S4TeZr, neutral Te(Zr) center in a sheet, calculated in a cell of 36 atoms by DFT-r2SCAN -> geometric thickness (center to center of the outermost atoms) 3.090 Å, average outward displacement of the defect's nearest neighbors 0.075 Å, largest displacement magnitude among host-lattice atoms 0.093 Å
Th2S2SeH2 (R-3m), sheet, 2 layers by r2SCAN+D3(BJ) -> geometric thickness (center to center of the outermost atoms) 17.52 Å, average interlayer spacing 10.25 Å
TiSnS3Se, neutral S vacancy (site 4 of 6) in a sheet, 36-atom cell by DFT-HSE06 -> geometric thickness (center to center of the outermost atoms) 3.153 Å, average outward displacement of the defect's nearest neighbors 0.389 Å, largest displacement magnitude among host-lattice atoms 0.553 Å
ordered PtS0.75Se1.25, neutral V(S) center (site 2 of 3) in a sheet, calculated in a cell of 36 atoms by DFT-HSE06 -> geometric thickness (center to center of the outermost atoms) 2.855 Å, average outward displacement of the defect's nearest neighbors -0.019 Å, largest displacement magnitude among host-lattice atoms 0.092 Å
rhombohedral HSe2Ta (R3m, rhombohedral), freestanding sheet, N = 3 layers by HSE06+D3 -> geometric thickness (center to center of the outermost atoms) 16.98 Å, average interlayer spacing 6.752 Å
BiGaSb2Se6, neutral Se(Sb) center (6-fold site) in a sheet, calculated in a cell of 20 atoms by DFT-PBEsol -> geometric thickness (center to center of the outermost atoms) 7.463 Å, average outward displacement of the defect's nearest neighbors 0.073 Å, largest displacement magnitude among host-lattice atoms 0.392 Å
HfSTe, Br(S) center in a sheet, x_Br = 8.33% by DFT-r2SCAN -> geometric thickness (center to center of the outermost atoms) 3.674 Å, average distance from the dopant site to its 3 nearest neighbors 2.827 Å, per-atom area change ΔA/A_0 -0.084 %
ZrS2 (zirconium disulfide), vanadium substitutional on zirconium in a sheet, x_V = 11.1% by DFT-r2SCAN -> geometric thickness (center to center of the outermost atoms) 2.898 Å, average distance from the dopant site to its 6 nearest neighbors 2.427 Å, per-atom area change ΔA/A_0 -1.844 %
PtSe4Te, Li(Pt) center in a sheet, x_Li = 12.5% by DFT-r2SCAN -> geometric thickness (center to center of the outermost atoms) 3.751 Å, average distance from the dopant site to its 6 nearest neighbors 2.769 Å, per-atom area change ΔA/A_0 0.033 %
GeSSe, As substituting for Se in a sheet, 8.33% As by DFT-r2SCAN -> geometric thickness (center to center of the outermost atoms) 3.070 Å, average distance from the dopant site to its 2 nearest neighbors 2.403 Å, per-atom area change ΔA/A_0 -0.492 %
CuSO4 (copper sulfate), neutral V(Cu) center in a sheet, calculated in a cell of 24 atoms by DFT-PBEsol -> geometric thickness (center to center of the outermost atoms) 3.147 Å, average outward displacement of the defect's nearest neighbors 0.025 Å, largest displacement magnitude among host-lattice atoms 0.384 Å
ordered Hf0.5Ti0.5S0.5Se1.5, neutral Ti(Hf) center in a sheet, calculated in a cell of 36 atoms by DFT-r2SCAN -> geometric thickness (center to center of the outermost atoms) 3.147 Å, average outward displacement of the defect's nearest neighbors -0.082 Å, largest displacement magnitude among host-lattice atoms 0.090 Å
TiGeTe4, neutral Te-on-Ti antisite in a sheet, 36-atom cell by DFT-r2SCAN -> geometric thickness (center to center of the outermost atoms) 7.460 Å, average outward displacement of the defect's nearest neighbors 0.219 Å, largest displacement magnitude among host-lattice atoms 0.654 Å
Ta2CS2 (tantalum carbosulfide), neutral V(S) center in a sheet, calculated in a cell of 35 atoms by DFT-r2SCAN -> geometric thickness (center to center of the outermost atoms) 5.593 Å, average outward displacement of the defect's nearest neighbors 0.094 Å, largest displacement magnitude among host-lattice atoms 0.100 Å
HfTe6Ti2, neutral V(Ti) center in a sheet, calculated in a cell of 36 atoms by DFT-r2SCAN -> geometric thickness (center to center of the outermost atoms) 3.443 Å, average outward displacement of the defect's nearest neighbors 0.062 Å, largest displacement magnitude among host-lattice atoms 0.089 Å
ordered HfS0.5Se1.5, As(S) center in a sheet, x_As = 12.5% by DFT-r2SCAN -> geometric thickness (center to center of the outermost atoms) 3.250 Å, average distance from the dopant site to its 3 nearest neighbors 2.627 Å, per-atom area change ΔA/A_0 -0.371 %
CoCl3 (cobalt(III) chloride), neutral V(Cl) center in a sheet, calculated in a cell of 32 atoms by DFT-r2SCAN -> geometric thickness (center to center of the outermost atoms) 2.996 Å, average outward displacement of the defect's nearest neighbors 0.138 Å, largest displacement magnitude among host-lattice atoms 0.383 Å
HPbOI, P substituting for O in a sheet, 16.7% P by DFT-r2SCAN -> geometric thickness (center to center of the outermost atoms) 4.486 Å, mean dopant–nearest-neighbour distance 1.411 Å, per-atom area change ΔA/A_0 3.636 %
Se4SnZr, neutral V(Se) center (site 2 of 3) in a sheet, calculated in a cell of 36 atoms by DFT-r2SCAN -> geometric thickness (center to center of the outermost atoms) 4.415 Å, average outward displacement of the defect's nearest neighbors -0.173 Å, largest displacement magnitude among host-lattice atoms 0.469 Å
GePdS3, In(Pd) center in a sheet, 1 in every 4 substituted by DFT-PBEsol (remark: doubtful: the cells may differ in a second way, such as a distortion that only some of them made, so their differences needn't come from the stated change) -> geometric thickness (center to center of the outermost atoms) 8.291 Å, per-atom area change ΔA/A_0 1.505 %
PtSe4Sn, Al(Sn) center in a sheet, x_Al = 16.7% by DFT-r2SCAN -> geometric thickness (center to center of the outermost atoms) 3.025 Å, average distance from the dopant site to its 6 nearest neighbors 2.572 Å, per-atom area change ΔA/A_0 -1.641 %
NiTa2S6, neutral S vacancy (next to 1 Ni) in a sheet, 27-atom cell by DFT-r2SCAN -> geometric thickness (center to center of the outermost atoms) 3.662 Å, largest displacement magnitude among host-lattice atoms 0.505 Å
In6TeS2Se3, Cl substituting for Se (site 1 of 3) in a sheet, 16.7% Cl by DFT-r2SCAN -> geometric thickness (center to center of the outermost atoms) 5.691 Å, average distance from the dopant site to its 3 nearest neighbors 2.751 Å, per-atom area change ΔA/A_0 0.739 %
ordered InTe0.5S0.5, neutral V(In) center (next to 1 In and 3 Te) in a sheet, calculated in a cell of 36 atoms by DFT-r2SCAN -> geometric thickness (center to center of the outermost atoms) 5.655 Å, average outward displacement of the defect's nearest neighbors -0.834 Å, largest displacement magnitude among host-lattice atoms 0.993 Å